First-principles data

We ran RPBE//r²SCAN+rVV10 on the reaction CH3* → CH3(g) (desorption of a radical) at a surface As atom on otherwise clean AlAs(001)-c(4×4)β (a neighbouring As bears nothing, the dimer is the middle one of its block, 1.28 nm² cell) (remark: not checked against measurements) and found that its desorption energy is 0.95 eV. When the reaction SiH3* → SiH3(g) (desorption of a radical) at a surface C atom on diamond(001) (2×1), H-covered apart from the site (a neighbouring C bears H, 1.01 nm² cell) is calculated with HSE06-D3(BJ)//r²SCAN+rVV10 (remark: not checked against measurements), the desorption energy is 3.70 eV. When the reaction Ga(CH3)2* → GaCH3* + CH3(g) (desorption of a radical) at a surface P atom on otherwise uncovered (110) surface of GaP (1.25 nm² cell) is calculated with RPBE//r²SCAN+rVV10 (remark: not checked against measurements), the desorption energy is 1.96 eV.